DFT results

single Ru adatom on the Cu(111) surface whose outermost layer is one-quarter Ge by r2SCAN+rVV10 (remark: not checked against measurements; functionals disagree on its spin; the added element's arrangement is assumed) → adatom migration barrier for hopping in the most favourable direction 0.294 eV, activation energy for adatom exchange with a surface atom 0.369 eV